Task: estimate the RPBE result for Sn diffusion along the symmetrical [1-10] tilt boundary (Σ = 3, (112) boundary plane) in body-centred cubic Mo (remark: the same calculation in r2SCAN missed its lab check).
Answer: ΔE for moving the solute from its most stable bulk Mo site to the segregation site (negative = downhill) -0.25 eV